DFT (LDA) gives the (0001) surface of C40 TaSi2 in P6222 (8.8 Å film) an electronic DOS in a window of about ±0.2 eV centered on the Fermi energy of 0.762 states/eV per atom.
DFT (LDA) predicts that a (100)-oriented surface of CoPd3Ni2 in C2/m (thickness t = 12.8 Å) has an electronic DOS in a window of about ±0.2 eV centered on the Fermi energy of 1.313 states/eV per atom, a spin polarization near the Fermi level of -73.70 % and a largest atomic spin magnetic moment of 1.979 μB.